Simulation summary

At the rev-vdW-DF2 level, an adlayer of NO on Sc/Si-terminated ScSi(010) (axes c < a < b) (1.16 nm² cell) (remark: not checked against measurements; the surface itself rearranges; the program warned about an electronic state) shows a mean adsorption energy per adsorbate (negative if bound) (3.4 per nm²) of -3.44 eV.
According to r2SCAN+rVV10, the band of the bend of OH bonded to Hf and Zr (mixed with the Hf-O stretch of OH bonded to Hf and Zr; the 3rd highest in wavenumber of 3 such; one mode per cell) at the reacting site after the step O-H* + HfCl4 → O-HfCl3* + HCl on hydroxylated m-ZrO$_{2}$($\bar{1}$11) (4.5 μ-OH per nm²) (1.3 nm² cell) (remark: the product may have lower forms) has a share of the named motion in the band of 55 %.
According to r2SCAN + a Boltzmann size-effect model, B2 MgAu (Pm$\bar{3}$m) ((001) top surface, current along [100], single crystal with fully diffuse surfaces) (remark: not checked against measurements; its bulk resistivity comes from a calculation that missed its lab check) has a square-wire resistivity at 295 K (5 nm wide) of 19.5 μΩ cm, a square-wire resistivity at 295 K (10 nm wide) of 12.9 μΩ cm and a square-wire resistivity at 295 K (20 nm wide) of 9.40 μΩ cm.
At the r2SCAN level, one H substituting for O in amorphous In-Ga-Zn oxide (In:Ga:Zn = 1:2:1) (remark: a learned potential made the glass; not checked against measurements; leaves out levels buried in the valence band; some of its traps are shallow in r2SCAN, and may ionise in a larger cell) shows a standard deviation over sites of the filled Kohn-Sham defect level (charge -1) of 0.35 eV.
At the r2SCAN+rVV10//rev-vdW-DF2 level, NiSi$_{2}$(111)-Si surface carrying an atomic Ni adlayer (1.15 nm² cell) (remark: not checked against measurements; the surface itself rearranges; may include the slab's own magnetism; may be far too high, as forms that rebuild the surface were set aside) shows a mean formation energy per adsorbate (23.4 per nm², against Ni(s)) of 0.07 eV.
At the LAK on r2SCAN geometries level, an O atom (bonded to 1 In and 3 Zn at 1.93 to 2.20 Å) in amorphous indium gallium zinc oxide with an atomic ratio of In:Ga:Zn = 1:3:6 (defect-free, quenched sample 2) (remark: such values missed their lab check; a learned potential made the glass) shows a quadrupole coupling C_Q of ¹⁷O of -2.14 MHz.
At the r2SCAN level, a doubly H-occupied O vacancy in amorphous In$_{2}$O$_{3}$ (Fermi level at the conduction band minimum, against ½O2 and ½H2) (remark: a learned potential made the glass; not checked against measurements) shows a standard deviation over sites of the formation energy (charge +2) of 0.31 eV and a standard deviation over sites of the formation energy (charge 0) of 0.48 eV.
At the r2SCAN-D4//ωB97X-D3(BJ) level, the Ba⁺ + Cl⁻ ion-pair channel in gas-phase electron–BaCl collisions (remark: not checked against measurements) shows a thermochemical threshold energy at 0 K of 6.39 eV.
According to r2SCAN+rVV10, a 5-layer stack of WSe2 in AbA BcB AbA BcB CaC stacking (sites lettered from the bottom, anions in capitals) (remark: not checked against measurements) has a mean electrostatic potential at layer 5's atoms minus layer 4's (from the bottom) of -54.7 mV and an electron transfer upward from layer 4 to layer 5 of 1.49 ×10¹² cm⁻².
According to CCSD(T)//ωB97X-D3(BJ), the gas-phase dissociation ScH → Sc + H (remark: not checked against measurements; a ground state's spin is unsure) has a bond dissociation energy at 0 K of 2.26 eV.
According to ωB97M-V//ωB97X-D3(BJ), gaseous OAc (name: the neutral radical of the acetato ligand) has a O 2p share of the orbital emptied by vertical ionization of 84 %, a C 2p share of the orbital emptied by vertical ionization of 11 % and a root-mean-square radius of the orbital emptied by vertical ionization of 1.4 Å.
At the LDA level, layered hexagonal AlN, held flat, with Ge substituted on 12.5% of cation sites and 4.17% of cation sites left vacant for charge compensation (stress-free, one quasi-random Al40Ge6N48 cell) (remark: not checked against measurements) shows a lattice constant a of 3.275 Å and a lattice constant c of 4.152 Å.
At the RPBE//rev-vdW-DF2 level, the reaction 4 Zn(C2H5)2(g) + 2 MoOCl3(g) → Mo(s) + MoO2Cl2(g) + 4 Zn(C2H5)Cl(g) + 4 C2H4(g) + 2 H2(g) (remark: this method missed its lab check, putting depositions too far uphill) shows an electronic reaction energy of -0.26 eV, a reaction free energy with each gas at 1 bar (200 °C) of -3.74 eV, a reaction free energy with each gas at 1 bar (300 °C) of -4.35 eV and a reaction free energy with each gas at 1 bar (400 °C) of -4.95 eV.
According to HSE06 on r2SCAN geometries (VASP), titanium replacing indium at the intrinsic stacking fault on the (111) plane in cubic InP (F$\bar{4}$3m) (charge +1, relative to its site in the bulk on the polar fault's lower-energy side) (remark: not checked against measurements; uncertain by about 0.005 eV from the potential step across the fault) has a site energy (0.4 Å from the fault's middle towards the cation face, in hexagonal stacking) of -0.028 eV and a site energy (3.0 Å from the fault's middle towards the anion face, in hexagonal stacking) of -0.010 eV.
According to PBE0-D3(BJ)//ωB97X-D3(BJ), gaseous P(SH) (name: (sulfanyl)phosphorus) (remark: the singlet is spin-contaminated, so the true gap may differ much; a ground state's spin is unsure) has an electronic energy of the singlet relative to the triplet of 0.13 eV.
At the r2SCAN molecular dynamics level, the Si primary knock-on atom (PKA) in SiO$_{2}$ (α-quartz structure, bonded to 4 O, 180-atom cell at 0 K, kicked about 3° off the line of one of its bonds, away from that neighbour, 66° from pointing at a bonded neighbour, 68° from the c axis, on a line that passes 1.4 Å from the Si atom 4.7 Å ahead) shows a greatest kinetic energy of any other atom (after a recoil of 35.7 eV) of 3.4 eV, a greatest kinetic energy of any other atom (after a recoil of 39.1 eV) of 1.7 eV and a greatest kinetic energy of any other atom (after a recoil of 42.8 eV) of 3.0 eV.
At the HSE06 + Boltzmann transport with a constant mean free path level, orthorhombic Cs$_{2}$Cu$_{5}$Se$_{4}$ (Cmcm) (r2SCAN structure, axes a < c < b) (remark: the same calculation in r2SCAN missed its lab check; so anisotropic that a polycrystal's value can lie far from the mean; numerically unsure, as it hardly conducts in one direction) shows an apparent carrier density from the size of the mean Hall coefficient at 295 K of 0.0195 ×10²² cm⁻³.
At the HSE06 band edges on the r2SCAN+rVV10 line-up level, (001)-oriented polar orthorhombic Hf$_{0.5}$Zr$_{0.5}$O$_{2}$ (space group Pca2_1) between short-circuited (110)-oriented molybdenum electrodes (8 cation planes thick, ordered alloy, bcc Mo strained to fit the film, abrupt single-domain model, polarization counted from cubic fluorite, with 1/2 O removed and 1/2 F added for each outermost cation at its top interface, polarized toward the top interface) (remark: this method missed its lab check) shows an electron barrier (interface that the polarization points away from) of 2.08 eV, an electron barrier (interface that the polarization points toward) of 1.95 eV, a hole barrier (interface that the polarization points away from) of 3.69 eV and a hole barrier (interface that the polarization points toward) of 3.82 eV.
At the LDA level, polar orthorhombic (Pca21) ZrO2 with Ca on 3.12% of the cation sites and Ta on 6.25% of the cation sites (stress-free, one quasi-random Zr29Ta2CaO64 cell) (remark: not checked against measurements) shows a mean optical permittivity of 5.51.
According to HSE06 + one-dimensional multiphonon theory, As on Si's site in beta-Si3N4 (P63/m) (net spin 0 μB at charge +1 and 1 μB at charge 0) (remark: one charge is never the lowest (negative U); other routes probably dominate; depends on where the coupling is taken; such values missed their lab check badly, and real capture can be far faster) has a direct multiphonon capture cross-section at 300 K (electron capture at charge +1) of 4.5e-15 cm², a direct multiphonon capture cross-section at 150 K (electron capture at charge +1) of 7.3e-15 cm², a direct multiphonon capture cross-section at 450 K (electron capture at charge +1) of 4.1e-15 cm², a direct multiphonon capture coefficient at 300 K (electron capture at charge +1) of 6.2e-08 cm³/s and an activation energy of the capture cross-section near 300 K (electron capture at charge +1) of -0.01 eV.
At the r2SCAN+rVV10 with PBEsol's Born charges and ε∞ level, perovskite-structured NaTaO$_{3}$ ((001) film at +3% biaxial strain, space group Cc, pseudocubic axes a ≤ b, single domain at 0 K and fixed strain) (remark: this method missed its lab check; the field probably drives it into or near another form; the cell is polar, so this may be a frozen ferroelectric's response; the soft mode is very sensitive to the pseudopotentials) shows a permittivity between fields of ±1 MV/cm (normal to the film) of 66.1, a polarization induced by 1 MV/cm (normal to the film, in the stiffer sense) of 4.47 μC/cm² and an energy density stored at 1 MV/cm (normal to the film, in the stiffer sense) of 2.06 J/cm³.
At the r2SCAN-D4//ωB97X-D3(BJ) level, the post-reaction complex for the gas-phase silyl transfer RuCl2(CO)3 + Si2H6 → Ru(SiH3)Cl(CO)3 + SiH3Cl (singlet) (remark: not checked against measurements) shows an enthalpy at 298 K relative to the separated reactants of -139.2 kJ/mol.
At the RPBE//r2SCAN+rVV10 level, the reaction AsH3(g) → AsH2* + H* (dissociative adsorption) at the two atoms of one dimer (bare As and bare As) on clean InAs(001)-(2×4)β2 (the dimer is a top one, 2.96 nm² cell) (remark: r2SCAN+rVV10 missed its lab check on barriers; the saddle may be that of another motion) shows an activation barrier (from an intermediate) of 1.28 eV, a transition-state energy (relative to the separated reactants) of 1.11 eV and a reverse barrier (from an intermediate) of 1.34 eV.
At the detailed balance with unit sticking on rev-vdW-DF2 level, Si-terminated hexagonal MoSi$_{2}$(10$\bar{1}$1) with adsorbed MoO$_{2}$Cl$_{2}$ (remark: this method missed its lab check on binding energies) shows a log10 of the desorption rate constant in s⁻¹ (200 °C) of -16.2, a log10 of the desorption rate constant in s⁻¹ (300 °C) of -10.2 and a log10 of the desorption rate constant in s⁻¹ (400 °C) of -6.1.
According to rev-vdW-DF2//r2SCAN+rVV10, COS on fluorinated α-Al$_{2}$O$_{3}$(0001) with 15.3 bridging F/nm² (coverage 0.73 per nm², intact) (remark: not checked against measurements) has an adsorption energy (negative if bound) of -0.17 eV.
According to RPBE//rev-vdW-DF2, CH3C(N)(O)N* → CH3C(N)N* + O* on Cu(111) (remark: not checked against measurements) has a reaction energy (each species adsorbed separately) of -1.21 eV.
At the r2SCAN+rVV10 level, a PbTiO$_{3}$(001) thin-film capacitor (polar tetragonal P4mm phase) with Ru-terminated RuAl(001) electrodes at zero bias (short circuit) (17 cation planes thick, ending in TiO2, CsCl-type RuAl strained to fit the film, abrupt single-domain model, planes counted from the interface that the polarization points away from) (remark: not checked against measurements; the electrode is strained by up to 8.0%) shows a mean cation Bader charge in cation plane 1 of 2.20 e, a mean cation Bader charge in cation plane 2 of 1.43 e, a mean cation Bader charge in cation plane 3 of 2.30 e, a mean cation Bader charge in cation plane 4 of 1.43 e, a mean cation Bader charge in cation plane 5 of 2.30 e and a mean cation Bader charge in cation plane 6 of 1.43 e.
According to r2SCAN on HSE06 geometries, a vacancy of Hf in monoclinic HfO2 (P21/c) (charge -1, spin 1/2, about C1 symmetry, nucleus: Hf with 7 O at 2.05 to 2.24 Å, 5.77 Å from the atom with the most spin) (remark: the state is in doubt; the isotropic part lacks core polarization) has an isotropic ¹⁷⁷Hf hyperfine coupling a of 1.38 MHz and an axial ¹⁷⁷Hf hyperfine coupling b (A∥ = a + 2b) of 0.11 MHz.
According to r2SCAN+rVV10, a shorted capacitor of wurtzite AlN (0001) between IrAl(110) electrodes (8 cation planes thick, CsCl-type IrAl strained to fit the film, abrupt single-domain model) (remark: not checked against measurements; the electrode is strained by up to 5.8%) has an out-of-plane zero-field polarization of the structure in the film's middle (counted from the layered hexagonal structure) of 135.3 μC/cm² and an out-of-plane strain in the film's middle (relative to the bulk at the same in-plane lattice) of 0.0 %.
According to optB88-vdW//rev-vdW-DF2, iPr-dad adsorbed on Co/Si-terminated CoSi(100) (iPr-dad: 1,4-diisopropyl-1,4-diazabutadiene) (remark: the same calculation in rev-vdW-DF2 missed its lab check on binding energies) has a harmonic free energy of adsorption at 10 Pa (200 °C) of -1.18 eV, a harmonic free energy of adsorption at 10 Pa (300 °C) of -0.85 eV and a harmonic free energy of adsorption at 10 Pa (400 °C) of -0.53 eV.
At the LAK on r2SCAN geometries level, an O atom (bonded to 3 In at 2.06 to 2.12 Å) in amorphous In-Ga oxide (In:Ga = 1:1) (defect-free, quenched sample 1) (remark: such values missed their lab check; a learned potential made the glass) shows a quadrupole coupling C_Q of ¹⁷O of 4.16 MHz.
According to ωB97M-V/SMD//B3LYP-D4 with 12 explicit outer waters plus a DLPNO-CCSD(T) correction found without them, the aqueous equilibrium [AsO2(OH)2]⁻ + C3H4O4 ⇌ [As(C3H2O4)(OH)4]⁻ (ligand, in any protonation state: malonate) (remark: not checked against measurements, and ωB97M-V/SMD's mean absolute error on binding constants is 1.8 log units) has a log10 of the equilibrium constant at 25 °C of -9.3.